First-principles data

| compound | space group | method | result |
|---|---|---|---|
| YNiAuSi$_{2}$ | I$\bar{4}$m2 | r2SCAN | average Bader volume per Y atom 15.0 Å3; average Bader volume per Ni atom 14.0 Å3; average Bader volume per Au atom 22.1 Å3; average Bader volume per Si atom 15.8 Å3 |
| CsScSnF$_{6}$ | P3 | r2SCAN | average Bader volume per Cs atom 36.9 Å3; average Bader volume per Sc atom 8.3 Å3; average Bader volume per Sn atom 23.7 Å3; average Bader volume per F atom 16.7 Å3 |
| Hf$_{3}$Ni$_{2}$Pd$_{2}$As$_{4}$ | Pm | r2SCAN | average Bader volume per Hf atom 13.6 Å3; average Bader volume per Ni atom 12.6 Å3; average Bader volume per Pd atom 18.3 Å3; average Bader volume per As atom 20.8 Å3 |
| Cs$_{2}$KMg$_{2}$H$_{7}$ | I4/mmm | r2SCAN | average Bader volume per Cs atom 35.8 Å3; average Bader volume per K atom 19.6 Å3; average Bader volume per Mg atom 6.3 Å3; average Bader volume per H atom 13.6 Å3 |
| La3Ni2Pt2Ge4 | Immm | r2SCAN | average Bader volume per La atom 21.2 Å3; average Bader volume per Ni atom 14.6 Å3; average Bader volume per Pt atom 26.1 Å3; average Bader volume per Ge atom 19.6 Å3 |
| Sr$_{6}$Ga$_{2}$RuO$_{12}$ | C2/m | r2SCAN | average Bader volume per Sr atom 16.4 Å3; average Bader volume per Ga atom 6.7 Å3; average Bader volume per Ru atom 9.1 Å3; average Bader volume per O atom 13.7 Å3 |
| BiCrWO$_{6}$ | P4$_{2}$nm | r²SCAN+U | average Bader volume per Bi atom 16.6 Å3; average Bader volume per Cr atom 8.1 Å3; average Bader volume per W atom 8.8 Å3; average Bader volume per O atom 12.9 Å3 |
| CaMgAgSn$_{2}$ | I$\bar{4}$m2 | r2SCAN | average Bader volume per Ca atom 16.3 Å3; average Bader volume per Mg atom 7.3 Å3; average Bader volume per Ag atom 26.7 Å3; average Bader volume per Sn atom 38.1 Å3 |
| SrCaAg$_{2}$ | P4/mmm | r2SCAN | average Bader volume per Sr atom 20.4 Å3; average Bader volume per Ca atom 16.0 Å3; average Bader volume per Ag atom 36.4 Å3 |
| NiMn$_{2}$Se$_{5}$ | Cmcm | r²SCAN+rVV10 | average Bader volume per Ni atom 11.9 Å3; average Bader volume per Mn atom 10.2 Å3; average Bader volume per Se atom 26.8 Å3 |
| Sn$_{2}$NbCl$_{8}$ | C2/m | r²SCAN+rVV10 | average Bader volume per Sn atom 23.0 Å3; average Bader volume per Nb atom 12.2 Å3; average Bader volume per Cl atom 30.4 Å3 |
| Tl2Zn3Cl8 | C2/m | r²SCAN+rVV10 | average Bader volume per Tl atom 31.9 Å3; average Bader volume per Zn atom 11.9 Å3; average Bader volume per Cl atom 30.8 Å3 |
| Mg$_{6}$PtAu$_{2}$ | Immm | r2SCAN | average Bader volume per Mg atom 7.5 Å3; average Bader volume per Pt atom 49.9 Å3; average Bader volume per Au atom 48.2 Å3 |
| Ba$_{3}$P$_{3}$N$_{7}$ | P2/c | r2SCAN | average Bader volume per Ba atom 24.4 Å3; average Bader volume per P atom 3.5 Å3; average Bader volume per N atom 16.0 Å3 |
| La$_{6}$Ru$_{2}$RhAu | R3 | r2SCAN | average Bader volume per La atom 28.5 Å3; average Bader volume per Ru atom 32.4 Å3; average Bader volume per Rh atom 31.3 Å3; average Bader volume per Au atom 35.2 Å3 |
| La$_{12}$MgFe$_{6}$ | Im$\bar{3}$ | r2SCAN | average Bader volume per La atom 30.3 Å3; average Bader volume per Mg atom 38.2 Å3; average Bader volume per Fe atom 24.4 Å3 |